First-principles data

Crystal	System	Method	Remark	Adsorption energy (negative if bound) [eV]
BuOH adsorbed on amorphous SiO2 with 2.1 OSiMe3 and 2.1 OH per nm²	molecular adsorption, coverage 0.69 nm⁻²	r²SCAN+rVV10	not checked against measurements; distant slab atoms move, so it may depend on the cell's size; one small patch, and a learned potential made the glass; the surface is metastable, as it has a lower form	-0.93